Simulation summary

tetragonal AlTiN2 [I41/amd], diffusion of interstitial P, stable site: P in place of N, N pushed out, slowest path, the [001] direction / r²SCAN + harmonic transition-state theory (remark: not checked against measurements; the small cell strains the interstitial, raising its energy; the small cell strains the saddle, raising its energy; one saddle of the network is mostly a move of host atoms, with an assumed prefactor; most of the impurity would be trapped at vacancies, so a measured diffusivity would be lower) / log10 of the diffusion coefficient in m²/s at 100 °C: -38.3 / log10 of the diffusion coefficient in m²/s at 400 °C: -24.2 / log10 of the diffusion coefficient in m²/s at 800 °C: -17.7 / effective activation energy of diffusivity, −kB d(ln D)/d(1/T), at 400 °C: 2.34 eV / log10 D0 (D0 in m²/s, T = 400 °C): -6.7